Computed values

| Formula | Case | Functional | Remark | Result |
|---|---|---|---|---|
| Mg adatom on Cu(111) | unreacted adsorbed state | GGA-PBEsol | the same calculation in r2SCAN+rVV10 missed its lab check | energy gain on adsorption of an isolated atom, E(slab) + E(free atom) − E(adatom/slab) 1.95 eV |
| interstitial Mg atom in organosilicate glass (SiCOH) with a single methyl group per Si | charge state +2, E_F at midgap, averaged over the lowest-energy site of each cell | DD-PBE0 on r2SCAN geometries | not checked against measurements; the glass is a bond-switching model | formation energy with μ_Mg set to the energy of an isolated Mg atom -1.56 eV |
| reaction Al(CH3CH(CH2)CH3)3Cl* + TiCpCl2* → Al(CH3CH(CH2)CH3)2Cl* + Ti(CH3CH(CH2)CH3)CpCl2* on Al-terminated Al3Ti(110) | - | rev-vdW-DF2 | further bonds break past the saddle | Al-C bond length in the transition state (breaking bond) 2.52 Å; C-Ti bond length in the transition state (forming bond) 2.34 Å; abs(ν_imag) at the TS, rigid slab 80 cm⁻¹; total net Bader charge of the adsorbed species in the TS geometry -1.08 e; ZPE correction to the forward barrier 0.05 eV |
| Rb + Tc system (two neutral atoms in free space) | in the lowest electronic state located | scalar-relativistic r2SCAN | - | E(HOMO) at a distance of 0.8 Å -5.79 eV; E(HOMO) at a distance of 0.9 Å -5.82 eV; E(HOMO) at a distance of 1 Å -5.13 eV; E(HOMO) at a distance of 1.1 Å -5.13 eV; E(HOMO) at a distance of 1.2 Å -5.27 eV; E(HOMO) at a distance of 1.3 Å -4.32 eV |